Computed values

Crystal & System & Method & Remark & Result \\
\hline
amorphous SiO2 with 4.1 OH per nm² & reaction O-H* + Ru(acac)3 → O-Ru(acac)2* + Hacac (Ru(acac)3 = tris(acetylacetonato)ruthenium) at a full inhibitor layer of acetic acid (bound by AcOH + OH* → C2H3O2* + H2O; 3.4 per nm²), less one molecule per cell,, 1.45 nm² cell & r²SCAN+rVV10 & one patch of a glass that a learned potential made; the slab has a lower form & Bader charge of the reacting H atom at the transition state 0.66 e; Bader charge of the reacting Ru atom at the transition state 1.70 e \\
amorphous Al$_2$O$_3$ with 7.2 OH/nm² & reaction C2H3O2* + H* → AcOH at a full inhibitor layer of acetic acid (bound by AcOH + OH* → C2H3O2* + H2O; 5.4 per nm²), surface cell area 1.11 nm² & r²SCAN+rVV10 & an unconfirmed saddle; one patch of a glass that a learned potential made; the slab has a lower form & Bader charge of the reacting H atom at the transition state 0.67 e \\
amorphous Si3N4 with 4.3 NH2 and 4.3 NH per nm² & reaction N-H* + HfCp(NMe2)3 → N-Hf(C5H5)(NMe2)2* + HNMe2 (HfCp(NMe2)3 = (cyclopentadienyl)tris(dimethylamido)hafnium) at a full inhibitor layer of butylamine (bound by BuNH2 → C4H11N*; 1.7 per nm²), 1.16 nm² cell & r²SCAN+rVV10 & an unconfirmed saddle; one patch of a glass that a learned potential made; the slab has a lower form & Bader charge of the reacting H atom at the transition state 0.48 e; Bader charge of the reacting Hf atom at the transition state 2.41 e \\
amorphous HfO$_2$ with 6.7 OH/nm² & reaction O-H* + HfCl4 → O-HfCl3* + HCl at a full inhibitor layer of trimethoxy(phenyl)silane (bound by SiPh(OMe)3 + H* → SiC8H11O2* + CH4O; 2.5 per nm²), less one molecule per cell,, surface cell area 1.19 nm² & r²SCAN+rVV10 & one patch of a glass that a learned potential made; the reference layer relaxed to a lower form & Bader charge of the reacting H atom at the transition state 0.45 e; Bader charge of the reacting Hf atom at the transition state 2.58 e; Bader charge of the reacting Cl atom at the transition state -0.53 e \\
monoclinic ZrO$_2$($\bar{1}$11), hydroxylated (4.5 bridging OH per nm²) & reaction O-H* + Hf(NMe2)4 → O-Hf(NMe2)3* + HNMe2 (Hf(NMe2)4 = tetrakis(dimethylamido)hafnium) at a full inhibitor layer of aniline (bound by aniline + OH* → C6H6N* + H2O; 2.3 per nm²), surface cell area 1.33 nm² & r²SCAN+rVV10 & - & Bader charge of the reacting H atom at the transition state 0.57 e; Bader charge of the reacting Hf atom at the transition state 2.48 e; Bader charge of the reacting N atom at the transition state -1.26 e \\
amorphous TiO2 with 4.1 OH per nm² & reaction O-H* + TiCl4 → O-TiCl3* + HCl at a full inhibitor layer of butanethiol (bound by BuSH + OH* → C4H9S* + H2O; 2.7 per nm²), 1.46 nm² cell & r²SCAN+rVV10 & an unconfirmed saddle; one patch of a glass that a learned potential made & Bader charge of the reacting H atom at the transition state 0.46 e; Bader charge of the reacting Ti atom at the transition state 2.08 e; Bader charge of the reacting Cl atom at the transition state -0.49 e \\